{"formula": "ordered KNaS0.5Te0.5", "sg": "P4mm, tetragonal", "xc": "PBEsol", "elastic constant C33 [GPa]": 36.01, "elastic constant C44 [GPa]": 10.86, "Poisson's ratio (Hill average)": 0.266, "longitudinal speed of sound in a polycrystal [km/s]": 3.718, "transverse speed of sound in a polycrystal [km/s]": 2.100, "elastic Debye temperature [K]": 224.5}
{"formula": "TiAg2Au", "sg": "I4/mmm, tetragonal", "xc": "MACE-MPA-0 (machine-learned potential)", "lowest optical phonon at the zone centre (negative if imaginary) [cm⁻¹]": 103.5}
{"formula": "WV3C4", "sg": "Pmm2", "xc": "r²SCAN", "density [g/cm³]": 8.373, "mean distance to the nearest neighbour [Å]": 2.123, "lattice constant a [Å]": 2.709, "lattice constant b [Å]": 5.703, "lattice constant c [Å]": 4.939, "mean distance from the V site to its 6 nearest neighbours [Å]": 2.124}
{"formula": "ordered HgGe0.5Si0.5Bi2", "sg": "I-4, tetragonal", "xc": "HSE06", "volume [Å³ per atom]": 34.3}